Ba3Hf2PbO9 in P-3m1 / DFT-r2SCAN / volume: 14.9 Å3/atom
trigonal Hf₂SSe₂Te in No. 156, uniaxial strain ε = +0.75% along [11-20] / rVV10 / volume: 26.4 Å3/atom